DFT results

r2SCAN on r2SCAN+rVV10 geometries predicts that reacted AlMe3 (split into CH3Al (on O) and 2 × CH3 (on Al)) on bare α-Al2O3(0001) (coverage 0.73 per nm²) (remark: other products may be lower) has an adsorbate-induced vacuum level shift relative to the adsorbate-free surface of 0.75 eV.

r2SCAN on r2SCAN+rVV10 geometries gives reacted benzaldehyde (inserted into a surface Si-O bond) on dried amorphous SiO2 substrate with exposed, strained silicon sites and 1.4 × 10¹⁴ free OH groups per cm² (coverage = 0.69/nm2) (remark: one small patch, and a learned potential made the glass; the surface is metastable, as it has a lower form; other products may be lower) an adsorbate-induced vacuum level shift relative to the adsorbate-free surface of 0.08 eV.